r²SCAN+rVV10 run on Cs2SnIBrCl2 in I4mm, #107 finished: absolute value of the nuclear quadrupole coupling constant of chlorine = 19.4 MHz, highest ν_NQR(Cl) = 9.72 MHz
r²SCAN+rVV10 run on C8H6F3NO in P-1, #2 finished: absolute value of the nuclear quadrupole coupling constant of nitrogen = 2.90 MHz, highest ν_NQR(N) = 2.43 MHz
r²SCAN run on Sc2Co2Ge in C2/c, #15 finished: absolute value of the nuclear quadrupole coupling constant of cobalt = 14.7 MHz, highest ν_NQR(Co) = 3.13 MHz, EFG V_zz (Ge) = -7.35 ×10²¹ V/m², electric field gradient asymmetry η at the germanium nucleus = 0.17, absolute value of the nuclear quadrupole coupling constant of germanium = 34.8 MHz, highest ν_NQR(Ge) = 5.79 MHz
r²SCAN+rVV10 run on La8GeSb3Te4 in R-3m finished: absolute value of the nuclear quadrupole coupling constant of antimony = 23.4 MHz, highest ν_NQR(Sb) = 6.73 MHz